DFT results

transition-state theory on rev-vdW-DF2//r2SCAN+rVV10 run on clean (0001) facet of Co, reaction Ru(EtCp)2 → Ru(EtCp)* + EtCp* (Ru(EtCp)2 = bis(ethylcyclopentadienyl)ruthenium) at a full inhibitor layer of trimethoxy(propyl)silane (bound by Si(nPr)(OMe)3 → SiC6H15O3* + ½ H2; 1.4 per nm²), 1.47 nm² supercell, gas pressure 10 Pa (remark: not checked against measurements; from a constrained structure, not a true saddle; the product can fall back, so it assumes a further step that takes 1 s; with estimated vibrations) finished: log10 of the site-normalised net rate (s⁻¹) at 150 °C, parallel reactions not considered = -10.1, log10 of the site-normalised net rate (s⁻¹) at 250 °C, parallel reactions not considered = -10.7, log10 of the site-normalised net rate (s⁻¹) at 350 °C, parallel reactions not considered = -11.1
transition-state theory on optB88-vdW//r2SCAN+rVV10 run on clean (110) facet of W, reaction MoO2Br2 → MoO2Br* + Br* at a full inhibitor layer of (dimethylamino)trimethylsilane (bound by SiMe3(NMe2) → SiC5H14N* + ½ H2; 2.0 per nm²), less one molecule per cell,, 1.48 nm² supercell, gas pressure 10 Pa (remark: not checked against measurements; with estimated vibrations) finished: log10 of the site-normalised net rate (s⁻¹) at 250 °C, parallel reactions not considered = 3.6, log10 of the site-normalised net rate (s⁻¹) at 400 °C, parallel reactions not considered = 3.0, log10 of the site-normalised net rate (s⁻¹) at 550 °C, parallel reactions not considered = 2.6
transition-state theory on r2SCAN+rVV10 run on amorphous InGaZnO4 with 6.9 OH per nm², reaction O-H* + Hf(OtBu)4 → O-Hf(OtBu)3* + tBuOH (Hf(OtBu)4 = tetrakis(tert-butoxo)hafnium), 2.33 nm² cell, gas at 10 Pa (remark: this method missed its lab check on sticking probabilities; includes a rearrangement of the surface; one patch of a glass that a learned potential made; the adsorbed molecule has a nearly broken bond; the slab has a lower form) finished: log10 of the site-normalised net rate (s⁻¹) at 150 °C, parallel reactions not considered = 4.1, log10 of the site-normalised net rate (s⁻¹) at 250 °C, parallel reactions not considered = 4.0, log10 of the site-normalised net rate (s⁻¹) at 350 °C, parallel reactions not considered = 4.0, log10 of the site-normalised net rate (s⁻¹) at 450 °C, parallel reactions not considered = 4.0
transition-state theory on optB88-vdW//r2SCAN+rVV10 run on clean TiC (100) facet, reaction Ru(EtCp)2 → C14H17Ru* + H* (by C-H scission; Ru(EtCp)2 = bis(ethylcyclopentadienyl)ruthenium), 1.21 nm² supercell, gas pressure 10 Pa (remark: r2SCAN+rVV10 missed its lab check on sticking probabilities; crowded by its periodic images; the product can fall back, so it assumes a further step that takes 1 s; with estimated vibrations) finished: log10 of the site-normalised net rate (s⁻¹) at 150 °C, parallel reactions not considered = -11.2, log10 of the site-normalised net rate (s⁻¹) at 250 °C, parallel reactions not considered = -11.8, log10 of the site-normalised net rate (s⁻¹) at 350 °C, parallel reactions not considered = -12.1, log10 of the site-normalised net rate (s⁻¹) at 450 °C, parallel reactions not considered = -12.3